First-principles data

Crystal, System, Method, Density of states within about 0.2 eV of the Fermi energy [states/eV per atom]
tantalum disulfide, "2D sheet, two monolayers stacked with a 180° twist, sulfur over hollow sites", DFT-PBE, 0.738